When anatase HfO2 (space group I41/amd) is calculated with GGA-PBE (remark: doubtful: it includes the strain energy of another functional's geometry), the E − E_fluorite is -80.62 meV/atom.